DFT results

r2SCAN with spin–orbit coupling gives electron carriers in In2 S5 Zn2 (space group R3m) (remark: The undoped crystal's own electrons and holes change the coefficient by 10 μV/K or more up to 10¹⁸ per cm³ at 600 K and up to 10¹⁹ at 900 K, and the second set's often at heavier doping and lower temperature too. Those values hang on the gap, and on giving electrons and holes the same relaxation time. r2SCAN usually makes a gap too narrow. HSE06 gives these bands a gap of 0.85 eV) a Seebeck coefficient at 600 K (doping 1e+18 per cm³) of -268 μV/K, a Seebeck coefficient at 600 K (doping 1e+19 per cm³) of -188 μV/K and a Seebeck coefficient at 600 K (doping 1e+20 per cm³) of -64 μV/K.

r2SCAN with spin–orbit coupling gives holes in MgHgS2 (space group R3m) (remark: The undoped crystal's own electrons and holes change the coefficient by 10 μV/K or more up to 10¹⁸ per cm³ at 900 K, and the second set's often at heavier doping and lower temperature too. Those values hang on the gap, and on giving electrons and holes the same relaxation time. r2SCAN usually makes a gap too narrow. HSE06 gives these bands a gap of 1.68 eV) a Seebeck coefficient at 600 K (doping 1e+18 per cm³) of 675 μV/K, a Seebeck coefficient at 600 K (doping 1e+19 per cm³) of 477 μV/K, a Seebeck coefficient at 600 K (doping 1e+20 per cm³) of 282 μV/K and a Seebeck coefficient at 600 K (doping 1e+21 per cm³) of 104 μV/K.

HSE06 with spin–orbit coupling gives holes in Ba4Nb2TeO12 (space group R3m) (remark: The holes are so heavy that they may hop rather than move in bands, which the calculation assumes) a Seebeck coefficient at 600 K (doping 1e+18 per cm³) of 823 μV/K, a Seebeck coefficient at 600 K (doping 1e+19 per cm³) of 625 μV/K, a Seebeck coefficient at 600 K (doping 1e+20 per cm³) of 426 μV/K and a Seebeck coefficient at 600 K (doping 1e+21 per cm³) of 226 μV/K.

HSE06 with spin–orbit coupling gives holes in CaIn2O4 (space group Fd-3m) a Seebeck coefficient at 600 K (doping 1e+18 per cm³) of 864 μV/K, a Seebeck coefficient at 600 K (doping 1e+19 per cm³) of 666 μV/K, a Seebeck coefficient at 600 K (doping 1e+20 per cm³) of 468 μV/K and a Seebeck coefficient at 600 K (doping 1e+21 per cm³) of 269 μV/K.